an O vacancy with Mg in place of Hf beside it near the interface of monoclinic HfO2(001) on amorphous SiO2, 0.7 Å into the monoclinic HfO2 from interface 1 by TASK (remark: one site in one model; shallow levels aren't counted) -> stable charge state with the Fermi level at the VBM of monoclinic HfO₂ 0.00 e, equilibrium charge state q for EF at the monoclinic HfO₂ CBM -1 e